DFT results

Ge5Si (P3m1), +2% biaxial strain in the (0001) plane by HSE06 → calculated Eg^dir 0.423 eV